First-principles data

C$_{16}$H$_{20}$N$_2$O$_6$ (space group P$\bar{1}$) by r2SCAN+rVV10 → nitrogen electric field gradient (V$_{zz}$) 4.17 ×10²¹ V/m², η of the EFG at N 0.19, modulus of the nitrogen nuclear quadrupole coupling e²Qq/h 2.06 MHz, highest-frequency N NQR line 1.64 MHz